DFT results

cubic TiCH (F-43m) was studied in r2SCAN, where its crystal density equals 3.77 g/cm3, its energy above the lowest-energy combination of other phases equals 754 meV per atom, its E_coh equals 4.86 eV per atom and its DOS(E_F) equals 0.20 per eV per atom. Within r2SCAN, tetragonal Zr2Cu2In (P4/mbm) is found to have a crystal density of 7.85 g/cm3, an energy above the lowest-energy combination of other phases of 22 meV per atom, an E_coh of 4.64 eV per atom and a DOS(E_F) of 0.63 per eV per atom. rhombohedral (HBr)(HI)3 (R3) was studied in r²SCAN+rVV10, where its crystal density equals 3.54 g/cm3 and its E_coh equals 1.94 eV per atom. Within r2SCAN, tetragonal MgAuIn (P42/mmc) is found to have a crystal density of 8.28 g/cm3, an energy above the lowest-energy combination of other phases of 30 meV per atom, an E_coh of 2.94 eV per atom and a DOS(E_F) of 0.39 per eV per atom. tetragonal Mg2HfRu2 (I4/mmm) was studied in r2SCAN, where its crystal density equals 8.44 g/cm3, its energy above the lowest-energy combination of other phases equals 84 meV per atom, its E_coh equals 4.81 eV per atom and its DOS(E_F) equals 0.70 per eV per atom. K2NiF4-type Cs2CdCl4 was studied in r²SCAN+rVV10, where its crystal density equals 3.74 g/cm3, its energy above the lowest-energy combination of other phases equals -2 meV per atom and its E_coh equals 3.17 eV per atom. Within PBEsol, cubic RhIrAl2 (Fm-3m) is found to have a crystal density of 10.94 g/cm3 and a DOS(E_F) of 0.32 per eV per atom. tetragonal SrSmNiO4 (I4mm) was studied in r2SCAN, where its crystal density equals 6.91 g/cm3, its energy above the lowest-energy combination of other phases equals -12 meV per atom and its DOS(E_F) equals 0.13 per eV per atom. hexagonal Sc2ZrSb2Te (P63/mmc) was studied in r2SCAN, where its crystal density equals 6.04 g/cm3, its E_coh equals 4.61 eV per atom and its DOS(E_F) equals 0.415 per eV per atom. Within optB86b-vdW, tetragonal YOF is found to have a crystal density of 5.13 g/cm3 and an energy above the lowest-energy combination of other phases of 14 meV per atom. Measurements on YOF (rhombohedral, R-3m) find a density of 5.23 g/cm³ (powder, X-ray density, X-ray diffraction). Within r²SCAN+rVV10, orthorhombic YPtZn (Pnma) is found to have a crystal density of 10.11 g/cm3, an energy above the lowest-energy combination of other phases of -68 meV per atom, an E_coh of 5.07 eV per atom and a DOS(E_F) of 0.48 per eV per atom. rhombohedral LiIrS2 (R-3m) was studied in r2SCAN, where its crystal density equals 6.78 g/cm3, its energy above the lowest-energy combination of other phases equals 63 meV per atom and its E_coh equals 4.48 eV per atom. LiScCu2P2 (P-3m1) was studied in r2SCAN, where its crystal density equals 4.75 g/cm3, its energy above the lowest-energy combination of other phases equals -4 meV per atom, its E_coh equals 4.18 eV per atom and its DOS(E_F) equals 0.07 per eV per atom. Within r²SCAN+rVV10, Sr2RhH5 (I4mm) is found to have a crystal density of 4.34 g/cm3, an energy above the lowest-energy combination of other phases of -9 meV per atom and an E_coh of 3.35 eV per atom. In the lab, Sr2RhH5 (fluorite-type metal lattice, Fm-3m) shows a density of 4.2 g/cm³. tetragonal Sr2ZnSi2O7 (P-421m) was studied in r2SCAN, where its crystal density equals 4.10 g/cm3, its energy above the lowest-energy combination of other phases equals -22 meV per atom and its E_coh equals 5.88 eV per atom. trigonal CuMg2TaO5 (P31m) was studied in r2SCAN, where its crystal density equals 6.15 g/cm3 and its E_coh equals 5.87 eV per atom. tetragonal Rh3Sn4 (I41/a) was studied in r2SCAN, where its crystal density equals 9.44 g/cm3, its energy above the lowest-energy combination of other phases equals 43 meV per atom, its E_coh equals 4.61 eV per atom and its DOS(E_F) equals 0.54 per eV per atom. Within r2SCAN, hexagonal Sc2NiB2 (P-6m2) is found to have a crystal density of 4.47 g/cm3, an E_coh of 5.55 eV per atom and a DOS(E_F) of 0.47 per eV per atom. Within r²SCAN+rVV10, SiCl4 (I41/amd) is found to have a crystal density of 1.94 g/cm3, an energy above the lowest-energy combination of other phases of 15 meV per atom and an E_coh of 3.50 eV per atom. In the lab, SiCl4 (phase not stated) shows a density of 1.9 g/cm³ (176 K). cubic InO (Fm-3m) was studied in r2SCAN, where its crystal density equals 6.74 g/cm3 and its E_coh equals 3.99 eV per atom. Within r2SCAN, monoclinic CsBr2F (P2/m) is found to have a crystal density of 3.82 g/cm3, an energy above the lowest-energy combination of other phases of 25 meV per atom and an E_coh of 2.53 eV per atom. Within r²SCAN+rVV10, rhombohedral Li2IrPt (R-3m) is found to have a crystal density of 12.56 g/cm3, an energy above the lowest-energy combination of other phases of 18 meV per atom, an E_coh of 4.63 eV per atom and a DOS(E_F) of 0.47 per eV per atom. Within r²SCAN+rVV10, tetragonal Rb3Cd4In6 (I4/mmm) is found to have a crystal density of 5.24 g/cm3, an E_coh of 1.87 eV per atom and a DOS(E_F) of 0.447 per eV per atom. LuScIr2 (Fm-3m) was studied in r2SCAN, where its crystal density equals 14.27 g/cm3, its energy above the lowest-energy combination of other phases equals 22 meV per atom, its E_coh equals 6.70 eV per atom and its DOS(E_F) equals 0.26 per eV per atom. orthorhombic Ga3Al2P3S3 (Pmm2) was studied in r2SCAN, where its crystal density equals 3.22 g/cm3, its energy above the lowest-energy combination of other phases equals 37 meV per atom and its E_coh equals 3.97 eV per atom. monoclinic NbP2 (C2/m) was studied in r2SCAN, where its crystal density equals 5.33 g/cm3, its E_coh equals 5.17 eV per atom and its DOS(E_F) equals 0.041 per eV per atom. In the lab, it shows a density of 5.392 g/cm³ (X-ray). Within r²SCAN+rVV10, hexagonal Sc2NS (P63/mmc) is found to have a crystal density of 3.96 g/cm3, an energy above the lowest-energy combination of other phases of 35 meV per atom, an E_coh of 6.25 eV per atom and a DOS(E_F) of 0.41 per eV per atom. Within r2SCAN, cubic ZrCoH6 (F-43m) is found to have a crystal density of 4.33 g/cm3, an energy above the lowest-energy combination of other phases of 20 meV per atom, an E_coh of 3.31 eV per atom and a DOS(E_F) of 0.17 per eV per atom. Sr2GaSn (C2/m) was studied in r2SCAN, where its crystal density equals 4.57 g/cm3, its energy above the lowest-energy combination of other phases equals 50 meV per atom, its E_coh equals 3.08 eV per atom and its DOS(E_F) equals 0.44 per eV per atom. Within r²SCAN+rVV10, Cs2AgSbCl6 double perovskite (Fm-3m) is found to have a crystal density of 3.93 g/cm3, an energy above the lowest-energy combination of other phases of -13 meV per atom and an E_coh of 3.13 eV per atom. rhombohedral HfTaC2 (R-3m) was studied in r2SCAN, where its crystal density equals 13.58 g/cm3, its energy above the lowest-energy combination of other phases equals -14 meV per atom, its E_coh equals 8.32 eV per atom and its DOS(E_F) equals 0.27 per eV per atom. Experiment gives Ta0.5Hf0.5C (alloy, rock salt, Fm-3m) a density of 13.6 g/cm³ (X-ray diffraction). Within r2SCAN, orthorhombic ThPd5 (Cmmm) is found to have a crystal density of 12.25 g/cm3, an energy above the lowest-energy combination of other phases of -8 meV per atom, an E_coh of 5.11 eV per atom and a DOS(E_F) of 0.26 per eV per atom.